Simulation summary

## monoclinic ordered Mg0.5Cd0.5S0.25Te0.75 (space group Cm, #8), under 0.5 GPa
r2SCAN results
lattice parameter a: 14.80 angstrom
b-axis lattice constant: 4.451 angstrom
cell parameter along the c axis: 7.702 angstrom
density: 4.580 g/cm^3
⟨d_NN⟩: 2.650 angstrom
minimum first-shell coordination distance d_min of Mg: 2.529 angstrom